Simulation summary

According to r2SCAN, a neutral vacant Ca site in 6R-calcium digermanide (space group #166) (supercell size: 24 atoms) has a mean outward shift of the defect site's first shell of neighbours of -0.023 Å and a largest shift of a host atom of 0.086 Å.
According to r2SCAN, a neutral N vacancy (site 1 of 3) in HfTi4N5 (space group R-3m) (40-atom cell) has a mean outward shift of the defect site's first shell of neighbours of 0.033 Å and a largest shift of a host atom of 0.062 Å.
According to r2SCAN, a neutral vacant Ge site in pyrochlore indium germanate (supercell size: 44 atoms) has a mean outward shift of the defect site's first shell of neighbours of 0.193 Å and a largest shift of a host atom of 0.312 Å.
At the PBEsol level, a neutral In-on-Sb antisite (site 3 of 4) in In5AlSb6 (space group Pmm2) (24-atom cell) shows a mean outward shift of the defect site's first shell of neighbours of -0.019 Å and a largest shift of a host atom of 0.050 Å.
According to r2SCAN, a neutral vacant Si site in Sc<sub>4</sub>Ir<sub>7</sub>Si<sub>6</sub> (space group #229) (supercell size: 34 atoms) has a mean outward shift of the defect site's first shell of neighbours of 0.035 Å and a largest shift of a host atom of 0.218 Å.
At the PBEsol level, a neutral vacant Ba site in cubic barium stannate (supercell size: 40 atoms) shows a mean outward shift of the defect site's first shell of neighbours of 0.125 Å and a largest shift of a host atom of 0.125 Å.
According to LDA, a neutral vacant Mo site in W<sub>2</sub>MoN<sub>3</sub> (space group #187) (supercell size: 24 atoms) has a mean outward shift of the defect site's first shell of neighbours of 0.023 Å and a largest shift of a host atom of 0.075 Å.
At the PBEsol level, a neutral vacant Si site (site 2 of 2) in Ge<sub>2</sub>SiN<sub>4</sub> (space group #6) (supercell size: 42 atoms) shows a mean outward shift of the defect site's first shell of neighbours of 0.098 Å and a largest shift of a host atom of 0.205 Å.
At the LDA level, a neutral vacant Be site (site 1 of 3) in Be<sub>3</sub>Cu (space group #12) (supercell size: 24 atoms) shows a mean outward shift of the defect site's first shell of neighbours of -0.029 Å and a largest shift of a host atom of 0.198 Å.
At the r2SCAN level, a neutral vacant Si site (site 1 of 4) in PbGeSi<sub>4</sub> (space group #156) (supercell size: 24 atoms) shows a mean outward shift of the defect site's first shell of neighbours of -0.220 Å and a largest shift of a host atom of 0.362 Å.
According to PBEsol, a neutral S-on-Bi antisite defect in Bi<sub>2</sub>O<sub>2</sub>S (bismuth oxysulfide) (space group #139) (supercell size: 25 atoms) has a mean outward shift of the defect site's first shell of neighbours of -0.216 Å and a largest shift of a host atom of 0.635 Å.
At the PBEsol level, a neutral vacant O site in H<sub>4</sub>Pb<sub>2</sub>CuO<sub>4</sub>Cl<sub>2</sub> (space group #99) (supercell size: 26 atoms) shows a mean outward shift of the defect site's first shell of neighbours of -1.079 Å and a largest shift of a host atom of 1.096 Å.